Simulation summary

* Ca2Rh4ZnGa3 [P-4m2], (100) surface, ending in CaRh2Ga2 over CaRh2ZnGa: DFT-r2SCAN work function 4.1 eV